Simulation summary

crystal; space group; system; lab value; functional; remark; computed E_g (direct) [eV]
ordered Sn0.5Si0.5C; R3m; ε_biax = +0.8% in the (0001) plane; -; GLLB-SC; -; 2.940
TaNbO5; Pmn21; +3% (001) biaxial strain, out-of-plane dimension fixed; -; HSE06@PBE; -; 4.875
GaAlAsSb; Pmm2; ε_biax = -2% in the (001) plane; -; HSE06@PBE; -; 0.850
SnGeO4; Cmmm; -; -; HSE06@PBE; -; 2.348
Sr2HfZrO6; Pmm2; at 9 GPa; -; r²SCAN; doubtful; 4.379
alpha-berlinite AlPO4; -; -3% [11-20] uniaxial strain; -; GGA-PBEsol; -; 5.779
Al4P2BiSb; Pmm2; -2.4% [010] uniaxial strain; -; PBE0; -; 1.509
wurtzite GaAs; P63mc; ε_biax = +0.75% in the (0001) plane; unstrained GaAs (F-43m): band gap = 1.35 eV (direct); GW (G₀W₀@PBE); -; 1.091
LiTaO3; R-3c; +1% uniaxial strain along [0001]; unstrained LiTaO3 (R3c): smallest direct gap = 4.9 eV (298 K); HSE06@PBE; doubtful: the step to a band edge, which was taken from another method's bands, may not hold here; 5.229
InGaO3; Cm; -; InGaO3 (β-Ga2O3 type, C2/m): band gap = 3.3 eV (approximate); LDA; -; 0.993
BiScTe3; -; 2D slab; -; LDA; -; 1.339
Pb2ZrSnO6; R3m; -; -; GGA-PBE; -; 2.968